DFT results

According to DFT-PBEsol, a (100)-oriented surface of RhY3 (space group Pnma, #62) (thickness t = 10.6 Å) has a work function φ of 3.24 eV.